| crystal | system | method | remark | reaction energy with the products still adsorbed, referenced to the separated reactants [eV] | reaction energy including product desorption, relative to the separated reactants [eV] |
|---|---|---|---|---|---|
| OH-terminated amorphous HfO2 (6.7 OH nm⁻²) | reaction O-[C3H9Si]* + InMe3 → O-InMe2* + [C3H9Si]Me (InMe3 = trimethylindium) at a full inhibitor layer of (dimethylamino)trimethylsilane (bound by SiMe3(NMe2) + H* → SiC3H9* + C2H7N; 2.5 per nm²), supercell area of 1.19 nm² | HSE06-D3(BJ)//r²SCAN+rVV10 | not checked against measurements; one patch of a glass that a learned potential made | -1.04 | -0.38 |